First-principles data

r2SCAN gives orthorhombic Cr2C (space group Pbcn) a mean Bader charge (Cr) of 0.87 e and a mean Bader charge (C) of -1.74 e.